Simulation summary

RPBE predicts that the (100) monoclinic TaNO surface in C2/m, no. 12 (t$_{film}$ = 6.2 Å) has a VBM depth below vacuum of 7.26 eV.